{"formula": "La2Ni4AsPN2", "sg": "Amm2", "xc": "optB86b-vdW", "remark": "doubtful: it includes the strain energy of another functional's geometry", "energy of mixing from LaNi2AsN and LaNi2PN in the Cmcm structure [meV/atom]": -0.423}